Computed values

With rev-vdW-DF2, we obtain for hcp Ru (P63/mmc) (remark: without LO-TO splitting) a top optical phonon of 261 cm-1.